Calculated properties

At the r2SCAN+rVV10 level, a Si atom (in C8H21N2Si; bonded to H and 2 N, and to Co of the surface) of reacted SiH2(NEt2)2 (split into C8H21N2Si (on Co and Si) and H (on Co)) on bare CoSi2(111), ending in a Si-Co-Si trilayer (coverage 0.91 per nm²) (remark: other products may be lower) shows a Si–H bond length of 1.49 Å, a Si-N bond length (min) of 1.86 Å, a d_max(Si–N) of 1.87 Å, a distance from adsorbate Si to the bonded surface Co atom of 2.17 Å and a height above the topmost non-hydrogen atom of the adsorbate-free surface of 1.6 Å.

According to r2SCAN+rVV10, a surface Si atom (bonded to H and 2 Si, and to C of the adsorbate; 0.1 Å above the adsorbate-free surface's top heavy atom) beside reacted hexafluorobutadiene (split into C4F5 (on Si) and F (on Si)) on H–Si(100)(2×1) with one Si–H bond per dimer atom (surface coverage 0.85 nm⁻²) (remark: other products may be lower) has a Si–H bond length of 1.49 Å, a Si–Si bond length of 2.36 Å and a length of the Si-C bond to the adsorbed species of 1.88 Å.